Calculated properties

(H3O)8NiSn3(Cl2)Cl22·32H2O (space group P1) by hybrid DFT (HSE06) => calculated band gap with spin-orbit coupling 2.85 eV